formula & symmetry & system & method & remark & result \\
\hline
ScGaN2 & C2/m & (010) surface, 4.6 Å film & r2SCAN+rVV10 & doubtful: the cell's symmetry or starting geometry may have kept it from a lower structure & surface energy σ 3.0 J/m^2 \\
ZrCoC & P-62m & - & r2SCAN+rVV10 & - & density of states within about 0.2 eV of the Fermi energy 0.326 states/eV per atom; DOS spin polarization near E$_{F}$ -37.90 %; largest atomic spin magnetic moment 1.224 μ_B \\
trigonal NbTa$_{2}$ & P$\bar{3}$m1 & - & PET-MAD-S 1.6 (machine-learned potential) & - & lowest ω$_{opt}$(Γ) (< 0 if imaginary) 79.06 cm⁻¹ \\
triclinic BaF$_{8}$Sn$_{2}$V & P$\bar{1}$ & - & HSE06 & - & calculated E$_{g}$ 1.9 eV \\
CaTiF5 & C2/c & - & HISS & doubtful & calculated maximum gap around the Fermi energy 4.887 eV \\
NiSe & R-3m & sheet, 3 layers & r2SCAN+D3(BJ) & - & work function 4.8 eV \\
tetragonal GeHf$_{3}$O$_{8}$ & I$\bar{4}$2m & Sc-for-Hf substitution (ScHf) (8-fold site), 1 out of 12 & r2SCAN & doubtful & substitution energy 3.1 eV \\
Ba2WO3F4 & Cc & H substituting for O (site 2 of 3), 1 in 12 & r2SCANh & - & calculated maximum gap around the Fermi energy 3.014 eV; calculated gap between the highest occupied and lowest unoccupied levels 2.180 eV; net μ$_{spin}$ per cell 1 μ_B; largest atomic spin magnetic moment 0.388 μ_B \\
monoclinic Pd$_{8}$Sb$_{2}$Sn(100) & C2/m & slab thickness = 13.8 Å & HSE06 & - & work function 4.7 eV \\
Ta4NbC5 & I4/m & (001) surface, 6.7 Å film & HSE12s & - & calculated E$_{g}$ 0.0 eV \\
orthorhombic Al$_{6}$NbTi$_{5}$(001) & Immm & slab thickness = 11.9 Å & r2SCAN & - & surface energy σ 1.8 J/m^2 \\
cubic GaSe$_{4}$Ta$_{4}$Te$_{4}$ & F$\bar{4}$3m & - & HSE06 & - & density of states within about 0.4 eV of the Fermi energy 0.551 states/eV per atom \\
tetragonal BMg$_{3}$N$_{3}$ & P4/mmm & Ge-for-B substitution (GeB), 1 out of 8 & AM05 & - & calculated maximum gap around the Fermi energy 0.807 eV; calculated gap between the highest occupied and lowest unoccupied levels 0.000 eV \\
monoclinic Cr$_{3}$Hf & C2/m & Ti-for-Hf substitution (TiHf) (16-fold site), 1 out of 9 & mBEEF & doubtful: it includes the strain energy of another functional's geometry & substitution energy -0.1 eV \\
cubic AuNb$_{6}$Ni & Pm$\bar{3}$ & neutral vacant Au site (VAu), 32-atom supercell, referenced to the pure elements & GAM & doubtful: it includes the strain energy of another functional's geometry & ΔE$_{f}$ 4.1 eV \\
orthorhombic FeGeMn(010) & Pmmn & slab thickness = 7.5 Å & HSE12s & - & magnetic moment 2.4 μ_B/atom \\
triclinic Al$_{3}$As$_{5}$In$_{3}$P & P1 & - & HSE06 & - & average bond length from Al to its 4 closest atoms 2.459 Å \\
monoclinic Mo$_{3}$NbS$_{3}$Se$_{5}$ & Cm & - & r2SCAN+rVV10 & doubtful: the average over energy may be far from the value at the Fermi level itself, and can even change the other way & density of states within about 0.4 eV of the Fermi energy 0.313 states/eV per atom \\
monoclinic Cu$_{4}$Hf$_{2}$Si$_{4}$Ti & C2/m & neutral vacant Si site (VSi) (next to 6 Cu, 2 Hf and 1 Ti), 33-atom supercell, referenced to the pure elements & r2SCAN & - & ΔE$_{f}$ 2.0 eV \\
hexagonal Mn(10$\bar{1}$0) & P6$_{3}$/mmc & slab thickness = 8.5 Å & MACE-MPA-0 (machine-learned potential) & - & surface energy σ 2.4 J/m^2 \\
rhombohedral AsCr$_{3}$Cu$_{2}$S$_{8}$ & R$\bar{3}$m & neutral vacant Cr site (VCr), 28 atoms per supercell & PBEsol & - & mean outward relaxation of the nearest neighbours around the defect 0.043 Å; maximum host-atom displacement 0.178 Å \\
GdLa$_{2}$O$_{3}$ & - & slab cut parallel to the (10$\bar{1}$0) plane, roughly 9 angstroms thick, using the ordered phase's crystallographic axes & PBEsol & - & lattice parameter a 3.523 Å; lattice constant b 8.761 Å; nearest-neighbor distance averaged over all atoms 2.359 Å; geometric thickness (center to center of the outermost atoms) 7.933 Å \\
rhombohedral Au$_{3}$Sc$_{4}$Sn & R$\bar{3}$m & Ge-for-Sn substitution (GeSn), 1 out of 4 & optB88-vdW & - & density of states within about 0.4 eV of the Fermi energy 0.817 states/eV per atom \\
tetragonal MnNi$_{6}$Zn & P4/mmm & Cu-for-Zn substitution (CuZn), 1 out of 4 & r2SCAN & - & substitution energy 0.7 eV \\